monoclinic Co4 Cu1 Ru3 [Cm] by DFT (PBEsol) → density of states within about 0.4 eV of the Fermi level 1.149 states/eV per atom, spin polarisation near the Fermi level -14.96 %, largest spin moment on one atom 1.556 μB
2H-TaS<sub>2</sub> [P6<sub>3</sub>/mmc] by LDA+U → density of states within about 0.4 eV of the Fermi level 0.659 states/eV per atom
orthorhombic Mo1 Nb1 Pt4 [Pmmm] by DFT (LDA) → density of states within about 0.4 eV of the Fermi level 0.599 states/eV per atom
TiAl3-type Pd3In [I4/mmm], Lu substituting for Pd (site 1 of 2), 6.67% Lu by hybrid DFT (HSE06) → density of states within about 0.4 eV of the Fermi level 0.274 states/eV per atom
hexagonal As1 Fr3 [P6<sub>3</sub>/mmc], H<sub>i</sub><sup>×</sup> defect, 24-site supercell by DFT (PBEsol) (remark: doubtful) → density of states within about 0.4 eV of the Fermi level 0.842 states/eV per atom
tetragonal Ag1 Pd6 Sb1 [P4/mmm], V<sub>Ag</sub><sup>×</sup> defect, 32-site supercell by DFT (PBEsol) → density of states within about 0.4 eV of the Fermi level 0.836 states/eV per atom
orthorhombic As5 In7 Sb2 [Immm], V<sub>As</sub><sup>×</sup> defect (site 1 of 3), 28-site supercell by DFT (r2SCAN) → density of states within about 0.4 eV of the Fermi level 0.390 states/eV per atom
hexagonal Cu1 In5 Ni6 [P-6m2] by BEEF-vdW → density of states within about 0.4 eV of the Fermi level 0.557 states/eV per atom
tetragonal Ba2 In1 Sr1 [P4mm], Ba<sub>In</sub><sup>×</sup> defect, 32-site supercell by hybrid DFT (HSE06) → density of states within about 0.4 eV of the Fermi level 1.008 states/eV per atom
triclinic Mg5 Pt3 [P-1] by DFT (r2SCAN) → density of states within about 0.4 eV of the Fermi level 0.334 states/eV per atom
orthorhombic Ir1 Si1 Ta1 [Pnma], W<sub>Ta</sub> defect, site fraction 1/8 by DFT (PBEsol) → density of states within about 0.4 eV of the Fermi level 0.366 states/eV per atom
TiCoNiZn [I-4m2] by HSE12 → density of states within about 0.4 eV of the Fermi level 0.264 states/eV per atom
monoclinic Br5 Cl1 La4 [C2/m], V<sub>La</sub><sup>×</sup> defect (next to 4 Br and 2 Cl), 30-site supercell by DFT (LDA) → density of states within about 0.4 eV of the Fermi level 0.393 states/eV per atom
orthorhombic Ca2 Zn3 [Immm] by TM → density of states within about 0.4 eV of the Fermi level 0.558 states/eV per atom
cubic Mo1 Rh1 Zr2 [Fm-3m], Mo<sub>Zr</sub><sup>×</sup> defect, 32-site supercell by DFT (r2SCAN) (remark: doubtful) → density of states within about 0.4 eV of the Fermi level 0.649 states/eV per atom
cubic Cu1 Ir1 Pd1 Ti1 [F-43m] by HSEsol → density of states within about 0.4 eV of the Fermi level 0.268 states/eV per atom